Mg2ZnWN4 (space group I-42m, tetragonal) by DFT-r2SCAN → cohesion energy calculated with SO coupling 4.77 eV/atom